fluorinated (0001) surface of wurtzite ZnO (5.6 bridging fluorine atoms per nm²) after exchanging 0.9 oxygen atoms per nm² for 2 fluorine atoms apiece, 1.08 nm² supercell by r2SCAN+rVV10 (remark: a rebuilt layer, which a real surface needn't reach; from a provisional projection; the polar slab has an unscreened field) -> mean ICOHP per F–Zn bond for added F coordinated to 4 Zn and lying more than 0.6 Å below at least one of them -0.87 eV, average ICOBI(F–Zn) (added F bound to 4 Zn, one or more of which sit over 0.6 Å above it) 0.09